Calculated properties

According to r²SCAN + spin-orbit coupling, free carriers (electrons) in SnTe (Pnma, orthorhombic) (remark: The undoped crystal's own electrons and holes change the coefficient by 10 μV/K or more up to 10¹⁸ per cm³ at 300 K, up to 10¹⁹ at 600 K and up to 10¹⁹ at 900 K, and the second set's often at heavier doping and lower temperature too. Those values hang on the gap, and on giving electrons and holes the same relaxation time. r2SCAN usually makes a gap too narrow. HSE06 gives these bands a gap of 0.37 eV) has a Seebeck coefficient at 900 K (doping 1e+18 per cm³) of -92 μV/K, a Seebeck coefficient at 900 K (doping 1e+19 per cm³) of -156 μV/K, a Seebeck coefficient at 900 K (doping 1e+20 per cm³) of -172 μV/K and a Seebeck coefficient at 900 K (doping 1e+21 per cm³) of -78 μV/K.
According to r²SCAN + spin-orbit coupling, electrons in HfTiO4 (I-4m2) has a highest power factor over relaxation time (300 K) of 10 ×10¹⁰ W/(m K² s), a highest power factor over relaxation time (600 K) of 21 ×10¹⁰ W/(m K² s) and a highest power factor over relaxation time (900 K) of 29 ×10¹⁰ W/(m K² s).
At the DFT (r2SCAN) level, CuIn₂PS₂ (I4̄m2, tetragonal) shows a percent change of axes for 1 percent of volume (a) of 0.31 and a percent change of axes for 1 percent of volume (c) of 0.38.
At the r²SCAN+rVV10 level, NaClO₄·2H₂O (P1̄, triclinic) shows a highest mode slope of 8.7 cm-1/GPa, a highest mode Gruneisen parameter of 0.04 and a bulk modulus of 18 GPa.